DFT results

Within r²SCAN+rVV10, Li/P co-substituted wurtzite AlN with cation-site fractions of 12.5% Li and 12.5% P (zero external stress, random alloy modelled by one Al36Li6P6N48 SQS, no domain walls) (remark: not checked against measurements) is found to have a second-order elastic constant C11 of 327 GPa, a second-order elastic constant C12 of 113 GPa, a second-order elastic constant C13 of 100 GPa, a second-order elastic constant C33 of 270 GPa and a second-order elastic constant C44 of 101 GPa.

Within HSE06 hybrid DFT, Be-doped polar orthorhombic ZrO2 (Pca2₁) with Be on 9.38% of cation sites and charge-compensating vacancies on 4.69% of O sites (no applied stress, random alloy modelled by one Zr29Be3O61 SQS, single-domain, axis convention: 1 the longest axis, 3 parallel to P on the fluorite-referenced branch) (remark: not checked against measurements; a more distorted form of the stress-free polar phase is lower) is found to have a second-order elastic constant C11 of 326 GPa, a second-order elastic constant C22 of 350 GPa, a second-order elastic constant C33 of 349 GPa, a second-order elastic constant C23 of 115 GPa, a second-order elastic constant C13 of 109 GPa and a second-order elastic constant C12 of 128 GPa.